[Rh(H2O)6]3+ = [Rh(OH)(H2O)5]2+ + H+ (aqueous) / r2SCAN-D4/SMD//B3LYP-D4 with no outer waters and a literature proton hydration energy (remark: the same calculation in ωB97M-V/SMD missed its lab check; the method's mean absolute error on like measurements is 4.0 log units) / acid dissociation exponent at 25 °C: -4.7
acid dissociation [HfCl(OH)(H2O)6]²⁺ ⇌ [HfCl(OH)2(H2O)4]⁺ + H2O + H⁺ in water / LC-ωPBE-D3(BJ)/SMD//B3LYP-D4 with no outer waters and a literature proton hydration energy (remark: the same calculation in ωB97M-V/SMD missed its lab check; the method's mean absolute error on like measurements is 4.1 log units) / acid dissociation exponent at 25 °C: -1.6
ionization of [TaCl(OH)4(H2O)] in water to its conjugate base [TaOCl(OH)3(H2O)]⁻ and H⁺ / ωB97M-V/SMD//B3LYP-D4 with no outer waters and a literature proton hydration energy (remark: this method missed its lab check; the method's mean absolute error on like measurements is 4.1 log units) / acid dissociation exponent at 25 °C: 2.9 / standard molar Gibbs energy of reaction at 25 °C: 16.7 kJ/mol
the aqueous equilibrium [VO2(H2O)4]⁺ ⇌ [VO(OH)3] + 2 H2O + H⁺ / r2SCAN-D4/SMD//B3LYP-D4 with no outer waters and a literature proton hydration energy (remark: the same calculation in ωB97M-V/SMD missed its lab check; the method's mean absolute error on like measurements is 4.0 log units) / acid dissociation exponent at 25 °C: -10.1
the aqueous equilibrium [Hf(OH)4(H2O)2] ⇌ [Hf(OH)5(H2O)]⁻ + H⁺ / r2SCAN-D4/SMD//B3LYP-D4 with no outer waters and a literature proton hydration energy (remark: the same calculation in ωB97M-V/SMD missed its lab check; the method's mean absolute error on like measurements is 4.0 log units) / acid dissociation exponent at 25 °C: 9.6
the aqueous equilibrium [CaCl(H2O)6]⁺ ⇌ [CaCl(OH)(H2O)4] + H2O + H⁺ / PBE0-D3(BJ)/SMD//B3LYP-D4 with 12 explicit outer waters (remark: the same calculation in ωB97M-V/SMD missed its lab check; the method's mean absolute error on like measurements is 2.2 log units; a species may have a lower form) / acid dissociation exponent at 25 °C: 9.6
ionization of [SeO2(OH)2] in water to its conjugate base [SeO3(OH)]⁻ and H⁺ / r2SCAN-D4/SMD//B3LYP-D4 with no outer waters and a literature proton hydration energy (remark: the same calculation in ωB97M-V/SMD missed its lab check; the method's mean absolute error on like measurements is 4.0 log units) / acid dissociation exponent at 25 °C: -5.3
the aqueous equilibrium [Ru(C2H3O2)(H2O)5]²⁺ ⇌ [Ru(C2H3O2)(OH)(H2O)4]⁺ + H⁺, ligand, in any protonation state: acetate / r2SCAN-D4/SMD//B3LYP-D4 with no outer waters and a literature proton hydration energy (remark: the same calculation in ωB97M-V/SMD missed its lab check; the method's mean absolute error on like measurements is 4.0 log units; a structure keeps a stray imaginary mode) / acid dissociation exponent at 25 °C: -3.6
ionization of [TaO(C2H4NO2)(OH)2(H2O)] in water to its conjugate base [TaO(C2H4NO2)(OH)3]⁻ and H⁺, ligand, in any protonation state: glycinate / ωB97M-V/SMD//B3LYP-D4 with 12 explicit outer waters (remark: this method missed its lab check; the method's mean absolute error on like measurements is 1.6 log units) / acid dissociation exponent at 25 °C: 6.4 / standard molar Gibbs energy of reaction at 25 °C: 36.6 kJ/mol
acid dissociation [Ga(C3H3O4)(H2O)5]²⁺ ⇌ [Ga(C3H2O4)(H2O)4]⁺ + H2O + H⁺ in water, ligand, in any protonation state: malonate / PBE0-D3(BJ)/SMD//B3LYP-D4 with no outer waters and a literature proton hydration energy (remark: the same calculation in ωB97M-V/SMD missed its lab check; the method's mean absolute error on like measurements is 4.1 log units) / acid dissociation exponent at 25 °C: -2.7
ionization of aqueous H2CO3 to HCO3⁻ and H⁺, ligand, in any protonation state: carbonate / r2SCAN-D4/SMD//B3LYP-D4 with no outer waters and a literature proton hydration energy (remark: the same calculation in ωB97M-V/SMD missed its lab check; the method's mean absolute error on like measurements is 3.4 log units) / acid dissociation exponent at 25 °C: 3.5
acid dissociation [Ta(C6H6O7)(OH)3(H2O)] ⇌ [Ta(C6H5O7)(OH)3]⁻ + H2O + H⁺ in aqueous solution, ligand, in any protonation state: citrate / ωB97M-V/SMD//B3LYP-D4 with no outer waters and a literature proton hydration energy (remark: this method missed its lab check; the method's mean absolute error on like measurements is 4.1 log units) / acid dissociation exponent at 25 °C: -3.3 / standard molar Gibbs energy of reaction at 25 °C: -19.0 kJ/mol
ionization of aqueous H2SO4 to HSO4⁻ and H⁺, ligand, in any protonation state: sulfate / LC-ωPBE-D3(BJ)/SMD//B3LYP-D4 with no outer waters and a literature proton hydration energy (remark: the same calculation in ωB97M-V/SMD missed its lab check; the method's mean absolute error on like measurements is 3.8 log units) / acid dissociation exponent at 25 °C: -8.6
the aqueous equilibrium C2HO4⁻ ⇌ C2O4²⁻ + H⁺, ligand, in any protonation state: oxalate / r2SCAN-D4/SMD//B3LYP-D4 with no outer waters and a literature proton hydration energy (remark: the same calculation in ωB97M-V/SMD missed its lab check; the method's mean absolute error on like measurements is 3.4 log units) / acid dissociation exponent at 25 °C: 9.3
acid dissociation C4H14N3⁺ ⇌ C4H13N3 + H⁺ in water, ligand, in any protonation state: diethylenetriamine / LC-ωPBE-D3(BJ)/SMD//B3LYP-D4 with no outer waters and a literature proton hydration energy (remark: the same calculation in ωB97M-V/SMD missed its lab check; the method's mean absolute error on like measurements is 3.8 log units) / acid dissociation exponent at 25 °C: 13.6
ionization equilibrium [Cu(OH)3(H2O)]⁻ ⇌ H⁺ + [Cu(OH)4]²⁻ in water / ωB97M-V/SMD//B3LYP-D4 with no outer waters and a literature proton hydration energy (remark: this method missed its lab check; the method's mean absolute error on like measurements is 4.1 log units) / acid dissociation exponent at 25 °C: 15.3 / standard molar Gibbs energy of reaction at 25 °C: 87.3 kJ/mol
ionization of [WO2(H2PO4)(OH)(H2O)2] in water to its conjugate base [WO2(HPO4)(OH)(H2O)2]⁻ and H⁺, ligand, in any protonation state: phosphate / PBE0-D3(BJ)/SMD//B3LYP-D4 with 12 explicit outer waters (remark: the same calculation in ωB97M-V/SMD missed its lab check; the method's mean absolute error on like measurements is 2.2 log units) / acid dissociation exponent at 25 °C: -1.8
loss of H⁺ and 2 H2O from [VO(C2H5NO2)(OH)2(H2O)2]⁺ in water to give [VO2(C2H4NO2)(H2O)], ligand, in any protonation state: glycinate / DLPNO-CCSD(T)/CBS//B3LYP-D4 plus ωB97M-V/SMD solvation with no outer waters and a literature proton hydration energy (remark: the same calculation in ωB97M-V/SMD missed its lab check; the method's mean absolute error on like measurements is 4.4 log units) / acid dissociation exponent at 25 °C: -8.4
[Hf(OH)(H2O)7]3+ = [Hf(OH)2(H2O)6]2+ + H+ (aqueous) / LC-ωPBE-D3(BJ)/SMD//B3LYP-D4 with no outer waters and a literature proton hydration energy (remark: the same calculation in ωB97M-V/SMD missed its lab check; the method's mean absolute error on like measurements is 4.1 log units) / acid dissociation exponent at 25 °C: 0.3
the aqueous equilibrium [SiF3(OH)(H2O)] ⇌ [SiF3(OH)2]⁻ + H⁺ / r2SCAN-D4/SMD//B3LYP-D4 with no outer waters and a literature proton hydration energy (remark: the same calculation in ωB97M-V/SMD missed its lab check; the method's mean absolute error on like measurements is 4.0 log units) / acid dissociation exponent at 25 °C: -2.3
reaction [Zn(HSO4)(H2O)5]⁺(aq) ⇌ [Zn(SO4)(H2O)5](aq) + H⁺(aq), ligand, in any protonation state: sulfate / ωB97M-V/SMD//B3LYP-D4 with no outer waters and a literature proton hydration energy (remark: this method missed its lab check; the method's mean absolute error on like measurements is 4.1 log units) / acid dissociation exponent at 25 °C: -3.6 / standard molar Gibbs energy of reaction at 25 °C: -20.5 kJ/mol
[Cr(H2O)6]3+ = [Cr(OH)(H2O)5]2+ + H+ (aqueous) / PBE0-D3(BJ)/SMD//B3LYP-D4 with 12 explicit outer waters (remark: the same calculation in ωB97M-V/SMD missed its lab check; the method's mean absolute error on like measurements is 2.2 log units) / acid dissociation exponent at 25 °C: 1.3
the aqueous equilibrium [Ni(HO2)(H2O)5]⁺ ⇌ [Ni(HO2)(OH)(H2O)4] + H⁺, ligand, in any protonation state: peroxide / PBE0-D3(BJ)/SMD//B3LYP-D4 with no outer waters and a literature proton hydration energy (remark: the same calculation in ωB97M-V/SMD missed its lab check; the method's mean absolute error on like measurements is 4.1 log units) / acid dissociation exponent at 25 °C: 13.2
the aqueous equilibrium [TiO(C3H2O4)(H2O)3] ⇌ [Ti(C3H2O4)(OH)3(H2O)]⁻ + H⁺, ligand, in any protonation state: malonate / LC-ωPBE-D3(BJ)/SMD//B3LYP-D4 with no outer waters and a literature proton hydration energy (remark: the same calculation in ωB97M-V/SMD missed its lab check; the method's mean absolute error on like measurements is 4.1 log units) / acid dissociation exponent at 25 °C: 3.7